DFT results

We ran r²SCAN ΔSCF on r²SCAN+rVV10 geometries on a Ga atom (in ClGa; bonded to Cl, and to 3 Ru of the surface) of reacted GaCl3 (split into ClGa (on Ru) and 2 × Cl (on Ru)) on (2×2)-O_hcp/Ru(0001) at θ_O = 0.25 (coverage 0.99 per nm²) (remark: its lab check passed, but had no case like this; its calibration, in a metal, may not carry over; other products may be lower) and found that its core-level Ga 2p3/2 binding energy (from the Fermi level, calibrated to one measured line) is 1116.72 eV.